First-principles data

harmonic transition-state theory on rev-vdW-DF2 gives the reaction TaCl5* + AlH3* → AlH3Cl* + TaCl4* on Al-terminated Al3Ta(110) (remark: this method missed its lab check on barriers; the program warned about an electronic state) a common logarithm of the rate constant of the back reaction in s⁻¹ per site, at 300 °C and unit coverages of -0.4.